ordered Al<sub>0.75</sub>In<sub>0.25</sub>N (P-43m) was studied in PBE (remark: without LO-TO splitting), where its highest zone-center phonon frequency equals 664 cm-1.
Within r2SCAN, a sheet of ordered AlSe<sub>0.5</sub>S<sub>0.5</sub> is found to have a hole mass (harmonic mean over directions) of 2.603 m_e.
Ca3 Cr2 O7 (Cmc2<sub>1</sub>) was studied in r2SCAN, where its computed gap between filled and empty bands at the mesh's k-points, which can be wider than the band gap (0 if under 0.1 eV) equals 0.44 eV.
CoAl (cobalt aluminide) (Pm-3m) (in the unit cell of RuAl) was studied in r2SCAN, where its mean distance to the nearest neighbour equals 2.583 Å and its mean distance from the Co site to its 8 nearest neighbours equals 2.583 Å.
Within optB86b-vdW, Co2 Ir1 Rh1 (Cm) (-2% [010] uniaxial strain) is found to have a computed band gap of 0.0 eV.
Within PBE, Co1 Ni2 Ru1 (F-43m) is found to have a density of states within about 0.2 eV of the Fermi level of 1.392 states/eV per atom, a mean Fermi velocity of 1.850 10⁵ m/s, a spin polarisation near the Fermi level of -12.88 % and a largest spin moment on one atom of 1.850 μB.
Within r2SCAN, ordered Sn<sub>0.25</sub>Si<sub>0.75</sub> (R3m) is found to have a volume of 24 Å³/atom.
NaBiF4 (R-3m) was studied in PBE, where its lowest optical phonon at the zone centre (negative if imaginary) equals 77.08 cm⁻¹ and its mean electronic relative permittivity equals 2.703.
Al1 Ga1 In1 Sb3 (Cm) (initial space group Cm, form 1) was studied in LDA, where its volume equals 30 Å³/atom.
Bi2 Mn1 Ni1 (P-3m1) was studied in SevenNet-l3i5 (machine-learned potential), where its volume equals 22 Å³/atom.
hexagonal lithium peroxide (P6<sub>3</sub>/mmc) (biaxial ε<sub>∥</sub> = -0.75%, (0001) plane) was studied in LDA, where its mean electron effective mass equals 0.92 m_e.
Hf2N (P42/mnm) (+1.2% biaxial strain in the (110) plane) was studied in PET-OMat-S (machine-learned potential), where its energy relative to the unstrained cell equals 4.299 meV/atom and its mean in-plane stress, positive in tension equals 3.304 GPa.
Nb1 O9 Sr3 Ti2 (P4/mmm) was studied in SevenNet-l3i5 (machine-learned potential), where its bulk modulus equals 160 GPa.
scheelite-type NaO<sub>4</sub>I was studied in HSE06@PBE, where its computed smallest direct gap equals 3.956 eV.
Within PET-MAD-S 1.6 (machine-learned potential), Ge2 Ni1 Pd1 (P2<sub>1</sub>/m) is found to have a volume of 15 Å³/atom.
Within r2SCAN, Li2Br3 (R-3c) (remark: doubtful: it includes the strain energy of another functional's geometry) is found to have a formation energy of -1.3 eV/atom.